Calculated properties

r2SCAN+D3(BJ) gives ordered InSe1.25S0.75 (Cm) (Cm order with 40% unlike pairs) a heat of formation of -0.6 eV atom⁻¹.
r²SCAN gives AgAlSeSO8 (C2/m) (C2/m order with 0% unlike pairs) (remark: doubtful: it relaxed to a cell whose proportions differ from the given one's by over 8%) a heat of formation of -1.5 eV atom⁻¹.
GGA-PBEsol predicts that Na2AgAsS4 (Pmn21) has a heat of formation of -0.5 eV atom⁻¹.
HSE06 gives TaHf2B6 (P6/mmm) a heat of formation of -1.0 eV atom⁻¹.
MACE-MPA-0 (machine-learned potential) predicts that Zr3SnN (Cmcm) has a heat of formation of -1.0 eV atom⁻¹.
GGA-PBEsol gives Cd2N (Pbcn) a heat of formation of 0.5 eV atom⁻¹.
r²SCAN gives Hf6AlGa (P-6m2) a heat of formation of -0.2 eV atom⁻¹.
TM predicts that Nb3VPt8 (Immm) (remark: doubtful: it includes the strain energy of another functional's geometry) has a heat of formation of -0.6 eV atom⁻¹.
r²SCAN predicts that AgNiPt4 (P4/mmm) (spins ferromagnetic) has a heat of formation of -0.1 eV atom⁻¹.
PET-OMAD-S (machine-learned potential) gives SnZnCdMgS4 (I-4) a heat of formation of -0.7 eV atom⁻¹.
r²SCAN predicts that ordered ZnS0.25Se0.75 (Pmc21) has a heat of formation of -0.9 eV atom⁻¹.
MS-B86bl gives WRe2S2Se4 (Cm) (remark: doubtful: it includes the strain energy of another functional's geometry) a heat of formation of -0.3 eV atom⁻¹.
RPA@r2SCAN gives Mo5NbTiTa (I4mm) a heat of formation of -0.1 eV atom⁻¹.
GGA-PBEsol predicts that CuTiB (P-3m1) has a heat of formation of -0.5 eV atom⁻¹.
RPA@r2SCAN gives Ni2TaAl (P4/mmm) a heat of formation of -0.4 eV atom⁻¹.
SevenNet-0 (machine-learned potential) gives PbFe3 (P63/mmc) a heat of formation of 0.3 eV atom⁻¹.
LDA gives NbC (F-43m) (remark: doubtful: it includes the strain energy of another functional's geometry) a heat of formation of 0.1 eV atom⁻¹. Measurements on NbC (NaCl type, Fm-3m) find a formation enthalpy of -33.6 kcal/mol (298 K).
SevenNet-0 (machine-learned potential) predicts that In3Ni4MgCa2 (P-4m2) (remark: doubtful: it relaxed to a cell whose proportions differ from the given one's by over 8%) has a heat of formation of -0.2 eV atom⁻¹.
GGA-PBEsol gives Ni2PtPdW2 (P4mm) a heat of formation of 0.0 eV atom⁻¹.
AM05 predicts that VNb2TaN4 (Pmm2) (remark: doubtful: it includes the strain energy of another functional's geometry) has a heat of formation of -1.2 eV atom⁻¹.
r²SCAN gives Ga2ZnSSe3 (P1) a heat of formation of -0.8 eV atom⁻¹.
GGA-PBEsol gives GaV3C (Pm-3m) a heat of formation of -0.3 eV atom⁻¹.
r²SCAN gives CaIn2Pb (P4/mmm) a heat of formation of -0.4 eV atom⁻¹.
PET-OMat-S (machine-learned potential) gives Zn2Pb3S4Se (R3m) (remark: doubtful: it relaxed to a cell whose proportions differ from the given one's by over 8%) a heat of formation of -0.5 eV atom⁻¹.
GGA-PBEsol predicts that EuCd2 (Imma) has a heat of formation of -0.4 eV atom⁻¹.
LDA predicts that Ca2CdSbBi (Cmc21) (remark: doubtful: it includes the strain energy of another functional's geometry) has a heat of formation of -0.8 eV atom⁻¹.
BEEF-vdW predicts that Ti3S2Te4 (P3m1) (remark: doubtful: it includes the strain energy of another functional's geometry) has a heat of formation of -0.9 eV atom⁻¹.
MS1 predicts that ordered NiBr0.5Cl1.5 (P1) (P1 order with 36% unlike pairs) (remark: doubtful: it includes the strain energy of another functional's geometry) has a heat of formation of -0.5 eV atom⁻¹.
GGA-PBEsol gives Nb2WSi3C6 (P3m1) a heat of formation of 0.1 eV atom⁻¹.
GGA-PBEsol gives Ga4InIrDy (P4/mmm) a heat of formation of -0.6 eV atom⁻¹.
r²SCAN predicts that tetragonal platinous sulfide has a heat of formation of -0.5 eV atom⁻¹. In experiments on it, the formation enthalpy is -81.6 kJ/mol, or -0.423 eV/atom (cooperite).
vdW-DF3-opt2 gives Ca2SrN2 (P-3m1) a heat of formation of -0.9 eV atom⁻¹.